r2SCAN gives YGa2(10-10) (No. 191) (outermost layer Ga, subsurface Y) a vacuum work function of 4.8 eV.

r²SCAN+U predicts that Ba2MnTaO6(101) (No. 139) (outermost layer a half-occupied layer of Mn, subsurface BaO2) has a site-projected magnetic moment of the outermost Mn atoms of 2.96 μ_B.

HSE06 gives Sr2FeTaO6(001) (No. 14) (outermost layer Sr2O2, subsurface 2 O, from the bulk band edges) an E_vac − E_VBM of 4.7 eV.

r2SCAN gives the (100) surface of Bi2B8O15 (P-1) (ending in BiB2O7 over BO, from the bulk band edges) an electron affinity χ of 2.2 eV.

HSE06 gives Y3VO7(110) (No. 20) (outermost layer O, subsurface 2 O, from the bulk band edges) an electron affinity χ of 4.4 eV.

r2SCAN gives B on Si's site next to F on C's site in 4H-SiC (P63mc) a metastable E(2+/+) - E_VBM of 1.31 eV and a metastable E(+/0) - E_VBM of 1.39 eV.

HSE06 gives Tb on Mg's site in rock-salt MgSe (Fm-3m) (remark: further charges may be stable; 4f levels left out) an E(+/0) - E_VBM of 2.64 eV and an E_CBM - E(+/0) of 0.01 eV.

r²SCAN with HSE06 band edges predicts that the point defect S_i in Zn4Se3S (No. 160) has an E(+/0) - E_VBM of 0.30 eV, an E_CBM - E(+/0) of 2.17 eV, an E(0/2−) - E_VBM of 2.29 eV and an E_CBM - E(0/2−) of 0.18 eV.

r2SCAN predicts that the (100) surface of rubidium diuranate (Rb2U2O7) (No. 14) (outermost layer Rb, subsurface O) has an E_surf of 0.4 J m⁻².

HSE06 gives the Na_Sn–Y_Sn complex in romarchite (tin monoxide) a complex binding energy for Fermi energy at the valence band edge (positive = bound) of 0.23 eV, a complex binding energy for Fermi energy at mid-gap (positive = bound) of 0.23 eV, a complex binding energy for Fermi energy at the conduction band edge (positive = bound) of 0.23 eV and a complex binding energy for neutral defects (positive = bound) of 0.84 eV.

r2SCAN gives a neutral Cu vacancy in YCu4Al8 (I4/mmm) (Cu-rich) a defect formation enthalpy ΔHf of 1.0 eV.

HSE06 predicts that the point defect H_i in HgCd2S3 (No. 36) has an E(+/0) - E_VBM of 1.60 eV and an E_CBM - E(+/0) of 0.01 eV.